cubic CuMgNiSn (110) (F-43m, no. 216); DFT-r2SCAN (remark: on (110), next to Cu, Mg and Ni); H2 dissociated-state energy with the fragments next to each other (r2SCAN meta-GGA) -0.49 eV
rhombohedral SSe3W2 (R3m, no. 160); DFT-r2SCAN; ρ_calc 8.31 g/cm3; E_hull (compound itself excluded from the hull) 2 meV atom⁻¹; E_coh per atom 5.10 eV/atom
rhombohedral IPSr2 (R-3m, no. 166); DFT-HSE06; computed electronic band gap 2.3 eV
monoclinic F8OV2 (C2/c, no. 15); r²SCAN+U+rVV10; heat of formation -2.7 eV/atom
tetragonal AgBe5Cu9Si5Te20 (I-4, no. 82), H interstitial defect; r²SCAN+rVV10, against HSE06's band edges; trap depth of the deepest defect level, relative to the nearest band edge 0.30 eV; donor energy level below the bottom of the conduction band 0.91 eV; EA − EV 0.30 eV; ΔE_form(H_i, q = +1) at the VBM 1.37 eV
trigonal CNTa6 (P-31c, no. 163), single copper impurity atom; DFT-r2SCAN; ΔH_sol(Cu) 1.55 eV; solution energy of Cu at the solubility limit 1.70 eV; lattice volume change per dissolved copper atom -3.2 Å3; heat of solution at saturation minus that from the element 0.15 eV
LiSr4B3N6 (Im-3m); r²SCAN+rVV10; weighted surface energy of the Wulff shape 1.11 J/m²; surface area fraction of the dominant form on the equilibrium crystal shape 97 %; Wulff shape flatness 1; elongation of the Wulff polyhedron 1; ECS sphericity 0.95; formation energy of a 5 nm nanoparticle -1.197 eV/atom
orthorhombic Al8LaTh3 (Pmmn, no. 59); DFT-r2SCAN; ρ_calc 6.11 g/cm3; E_hull (compound itself excluded from the hull) 24 meV atom⁻¹; E_coh per atom 4.69 eV/atom; Fermi-level density of states 0.27 per eV per atom
tetragonal O6PbPtSn (100) (P42nm, no. 102); r²SCAN+rVV10; surface energy σ 1.6 J/m²
rhombohedral AlBiMg2Mo6O24 (R3, no. 146); DFT-r2SCAN; atomic volume 17 A^3/atom
trigonal SeTe3W2 (11-20) (P3m1, no. 156); r²SCAN+rVV10; surface energy σ 1.2 J/m²
monoclinic BaF2Ga2Ge2Mg2O10Zn (C2, no. 5); DFT-HSE06; heat of formation -2.4 eV/atom
Mg4HfTe6 (P-31m); DFT-HSE06; computed minimum vertical gap between the valence and conduction bands 1.36 eV
Cd2Cr3IrSe8 (P4332); DFT-r2SCAN; heat of formation -0.7 eV/atom
triclinic FeO14P4RuZn2 (P-1, no. 2); r²SCAN+rVV10; heat of formation -2.0 eV/atom
orthorhombic HfN3Ti2 (130) (Immm, no. 71); DFT-r2SCAN; surface energy σ 1.5 J/m²